Simulation summary

PET-OMAD-S (machine-learned potential) gives indium gallium antimonide (In3Ga5Sb8) (No. 160) a shear modulus (Hill average) of 22.77 GPa, a Young's modulus (Hill average) of 58.12 GPa, an elastic constant C11 of 77.41 GPa, an elastic constant C12 of 27.07 GPa, an elastic constant C13 of 23.36 GPa and an elastic constant C33 of 87.08 GPa. BEEF-vdW predicts that GaIn4PAs4 (No. 44) has a shear modulus (Hill average) of 27.16 GPa, a Young's modulus (Hill average) of 68.84 GPa, a Poisson's ratio (Hill average) of 0.267, a Vickers hardness (empirical estimate) of 4.101 GPa, a longitudinal speed of sound in a polycrystal of 4.113 km/s and a transverse speed of sound in a polycrystal of 2.318 km/s. PET-OMat-S (machine-learned potential) gives BaIr2Cd (R-3m) a shear modulus (Hill average) of 23.31 GPa, a Young's modulus (Hill average) of 63.31 GPa, an elastic constant C11 of 188.1 GPa, an elastic constant C12 of 108.3 GPa, an elastic constant C13 of 9.79 GPa and an elastic constant C33 of 107.1 GPa. MACE-MPA-0 (machine-learned potential) predicts that V7Pt intermetallic (No. 139) has a shear modulus (Hill average) of 62.54 GPa, a Young's modulus (Hill average) of 170.8 GPa, an elastic constant C11 of 290.7 GPa, an elastic constant C12 of 181.2 GPa, an elastic constant C13 of 168.8 GPa and an elastic constant C33 of 292.6 GPa. SevenNet-l3i5 (machine-learned potential) gives YPdSn intermetallic (No. 189) a shear modulus (Hill average) of 20.56 GPa, a Young's modulus (Hill average) of 57.33 GPa, an elastic constant C11 of 126.8 GPa, an elastic constant C12 of 76.75 GPa, an elastic constant C13 of 82.54 GPa and an elastic constant C33 of 91.99 GPa. MACE-MPA-0+D3(BJ) (machine-learned potential) gives SrOCl (No. 12) a shear modulus (Hill average) of 21.04 GPa, a Young's modulus (Hill average) of 54.97 GPa and a Poisson's ratio (Hill average) of 0.307. PBEsol0 predicts that CdAg2SiSe2Te2 (No. 5) has a shear modulus (Hill average) of 16.48 GPa, a Young's modulus (Hill average) of 44.71 GPa, a highest zone-centre vibration of the computed cell of 413.1 cm⁻¹, a Poisson's ratio (Hill average) of 0.356, a longitudinal speed of sound in a polycrystal of 3.563 km/s and a transverse speed of sound in a polycrystal of 1.684 km/s. DFT-PBEsol gives AuBa2O2Cl (No. 166) a shear modulus (Hill average) of 13.97 GPa, a Young's modulus (Hill average) of 38.13 GPa, an elastic constant C11 of 74.16 GPa, an elastic constant C12 of 43.29 GPa and an elastic constant C13 of 32.61 GPa. DFT-PBEsol gives Zn6MgSe6Te (No. 160) a shear modulus (Hill average) of 24.31 GPa, a Young's modulus (Hill average) of 64.10 GPa, an elastic constant C11 of 97.85 GPa, an elastic constant C12 of 40.89 GPa and an elastic constant C13 of 35.50 GPa. PET-MAD-S 1.6 (machine-learned potential) gives potassium thorium gold telluride (K2ThAu2Te4) (No. 12) (remark: doubtful: the cell is unstable against strain in DFT) a shear modulus (Hill average) of 7.50 GPa, a Young's modulus (Hill average) of 19.81 GPa, a Poisson's ratio (Hill average) of 0.320, a longitudinal speed of sound in a polycrystal of 2.115 km/s, a transverse speed of sound in a polycrystal of 1.089 km/s and an elastic Debye temperature of 110.5 K. MACE-MPA-0 (machine-learned potential) predicts that gold bismuth oxide (AuBiO2) (No. 12) has a shear modulus (Hill average) of 15.81 GPa, a Young's modulus (Hill average) of 43.52 GPa, a Poisson's ratio (Hill average) of 0.376, a longitudinal speed of sound in a polycrystal of 2.850 km/s, a transverse speed of sound in a polycrystal of 1.270 km/s and an elastic Debye temperature of 161.2 K. DFT (LDA) gives SnPbSSe (No. 160) a shear modulus (Hill average) of 35.70 GPa, a Young's modulus (Hill average) of 89.56 GPa, an elastic constant C11 of 107.6 GPa, an elastic constant C12 of 30.44 GPa, an elastic constant C13 of 46.00 GPa and an elastic constant C33 of 87.00 GPa. PET-OMAD-S (machine-learned potential) predicts that magnesium mercury sulfide (MgHgS2) (No. 26) has a shear modulus (Hill average) of 15.24 GPa, a Young's modulus (Hill average) of 41.97 GPa, an energy relative to the P-4m2 structure of -1.50 meV/atom, a Poisson's ratio (Hill average) of 0.377, a longitudinal speed of sound in a polycrystal of 3.912 km/s and a transverse speed of sound in a polycrystal of 1.740 km/s. MACE-MPA-0 (machine-learned potential) predicts that LuInB2O6 (R-3) has a shear modulus (Hill average) of 65.46 GPa, a Young's modulus (Hill average) of 170.3 GPa, an elastic constant C11 of 275.5 GPa, an elastic constant C12 of 113.7 GPa, an elastic constant C13 of 92.49 GPa and an elastic constant C33 of 175.8 GPa. PET-MAD-S 1.6 (machine-learned potential) predicts that Be2CuAlS4 (I-42m) has a shear modulus (Hill average) of 47.40 GPa, a Young's modulus (Hill average) of 120.7 GPa, an elastic constant C11 of 126.6 GPa, an elastic constant C12 of 64.60 GPa, an elastic constant C13 of 69.71 GPa and an elastic constant C33 of 135.8 GPa. Stillinger-Weber (force field) gives Zn2Cd2S3Se (No. 35) a shear modulus (Hill average) of 35.27 GPa, a Young's modulus (Hill average) of 90.39 GPa, a Poisson's ratio (Hill average) of 0.281, a longitudinal speed of sound in a polycrystal of 4.922 km/s, a transverse speed of sound in a polycrystal of 2.714 km/s and an elastic Debye temperature of 316.6 K. SevenNet-l3i5 (machine-learned potential) gives SrMgCu2 intermetallic (No. 160) a shear modulus (Hill average) of 14.51 GPa, a Young's modulus (Hill average) of 38.24 GPa, an elastic constant C11 of 67.91 GPa, an elastic constant C12 of 29.07 GPa, an elastic constant C13 of 19.47 GPa and an elastic constant C33 of 49.58 GPa. MACE-MPA-0 (machine-learned potential) predicts that AgGaSe2O8 (C2/m) has a shear modulus (Hill average) of 15.03 GPa, a Young's modulus (Hill average) of 40.21 GPa, a Poisson's ratio (Hill average) of 0.338, a longitudinal speed of sound in a polycrystal of 3.797 km/s, a transverse speed of sound in a polycrystal of 1.880 km/s and an elastic Debye temperature of 254.3 K. PET-OMat-S (machine-learned potential) gives Y4Ir3Pd intermetallic (No. 123) a shear modulus (Hill average) of 27.23 GPa, a Young's modulus (Hill average) of 75.68 GPa, an elastic constant C11 of 160.7 GPa, an elastic constant C12 of 70.96 GPa, an elastic constant C13 of 108.2 GPa and an elastic constant C33 of 131.7 GPa. PET-OMat-S (machine-learned potential) gives ScAlGa intermetallic (No. 63) a shear modulus (Hill average) of 41.91 GPa, a Young's modulus (Hill average) of 106.9 GPa, a Poisson's ratio (Hill average) of 0.276, a longitudinal speed of sound in a polycrystal of 5.643 km/s, a transverse speed of sound in a polycrystal of 3.139 km/s and an elastic Debye temperature of 394.0 K. PET-MAD-S 1.6+D3(BJ) (machine-learned potential) predicts that zinc aluminum zirconium nitride (ZnAl2ZrN4) (No. 6) has a shear modulus (Hill average) of 79.10 GPa, a Young's modulus (Hill average) of 207.1 GPa, a Poisson's ratio (Hill average) of 0.309, a longitudinal speed of sound in a polycrystal of 7.828 km/s, a transverse speed of sound in a polycrystal of 4.117 km/s and an elastic Debye temperature of 601.1 K. PET-OMat-S (machine-learned potential) gives B5AlN4As2 (No. 156) a shear modulus (Hill average) of 70.01 GPa, a Young's modulus (Hill average) of 186.9 GPa, an elastic constant C11 of 242.1 GPa, an elastic constant C12 of 161.9 GPa, an elastic constant C13 of 110.1 GPa and an elastic constant C33 of 493.9 GPa. MACE-MPA-0+D3(BJ) (machine-learned potential) predicts that Mg2CdZnO4 (I-42m) has a shear modulus (Hill average) of 34.28 GPa, a Young's modulus (Hill average) of 93.29 GPa, an elastic constant C11 of 139.1 GPa, an elastic constant C12 of 101.8 GPa, an elastic constant C13 of 100.9 GPa and an elastic constant C33 of 122.8 GPa. MACE-MPA-0 (machine-learned potential) predicts that TiSi2Se6 (No. 162) has a shear modulus (Hill average) of 28.29 GPa, a Young's modulus (Hill average) of 75.18 GPa, an elastic constant C11 of 111.9 GPa, an elastic constant C12 of 55.82 GPa, an elastic constant C13 of 55.24 GPa and an elastic constant C33 of 102.0 GPa. optB88-vdW predicts that barium zirconium tin nitride (Ba2ZrSnN4) (No. 82) has a shear modulus (Hill average) of 28.22 GPa, a Young's modulus (Hill average) of 75.57 GPa, an elastic constant C11 of 171.1 GPa, an elastic constant C12 of 57.84 GPa and an elastic constant C13 of 66.70 GPa. MACE-MPA-0 (machine-learned potential) predicts that GaAu2Cu9 intermetallic (No. 164) has a shear modulus (Hill average) of 41.54 GPa, a Young's modulus (Hill average) of 112.7 GPa, an elastic constant C11 of 203.6 GPa, an elastic constant C12 of 100.7 GPa, an elastic constant C13 of 87.40 GPa and an elastic constant C33 of 214.6 GPa. MACE-MPA-0 (machine-learned potential) predicts that magnesium lutetium oxide (MgLu3O) (No. 221) has a shear modulus (Hill average) of 37.33 GPa, a Young's modulus (Hill average) of 97.04 GPa, an elastic constant C11 of 109.3 GPa, an elastic constant C12 of 66.51 GPa, an elastic constant C44 of 54.19 GPa and a highest zone-centre vibration of the computed cell of 279.9 cm⁻¹. MACE-MPA-0 (machine-learned potential) predicts that indium aluminum gallium nitride (In2AlGa3N6) (No. 1) has a shear modulus (Hill average) of 79.85 GPa, a Young's modulus (Hill average) of 202.9 GPa, a Poisson's ratio (Hill average) of 0.271, a Vickers hardness (empirical estimate) of 12.06 GPa, a longitudinal speed of sound in a polycrystal of 6.522 km/s and a transverse speed of sound in a polycrystal of 3.657 km/s. PET-MAD-S 1.6 (machine-learned potential) gives calcium strontium arsenide (CaSr2As2) (No. 164) a shear modulus (Hill average) of 16.43 GPa, a Young's modulus (Hill average) of 42.71 GPa, an elastic constant C11 of 66.58 GPa, an elastic constant C12 of 34.40 GPa, an elastic constant C13 of 29.08 GPa and an elastic constant C33 of 32.51 GPa. PET-MAD-S 1.6 (machine-learned potential) gives SrSn2 intermetallic (No. 164) a shear modulus (Hill average) of 20.15 GPa, a Young's modulus (Hill average) of 51.45 GPa, an elastic constant C11 of 78.01 GPa, an elastic constant C12 of 23.81 GPa, an elastic constant C13 of 28.23 GPa and an elastic constant C33 of 42.45 GPa. PET-OMAD-S (machine-learned potential) predicts that LaY3P4 (Pm-3m) has a shear modulus (Hill average) of 44.19 GPa, a Young's modulus (Hill average) of 114.0 GPa, a highest zone-centre vibration of the computed cell of 267.4 cm⁻¹, an energy of mixing from LaP and YP in the Fm-3m structure of 40.17 meV/atom, a Poisson's ratio (Hill average) of 0.289 and a longitudinal speed of sound in a polycrystal of 5.636 km/s. PET-OMat-S (machine-learned potential) gives WAgPtNi intermetallic (No. 119) a shear modulus (Hill average) of 49.15 GPa, a Young's modulus (Hill average) of 137.1 GPa, an elastic constant C11 of 241.1 GPa, an elastic constant C12 of 208.4 GPa, an elastic constant C13 of 193.0 GPa and an elastic constant C33 of 277.4 GPa.